Simulation summary

formula & symmetry & system & theory & DOS within ~0.2 eV of EF [states/eV per atom] \\
\hline
Ti6C2N & P42/mnm & (100) surface, 9.9 Å film & MS-PBEl & 0.619 \\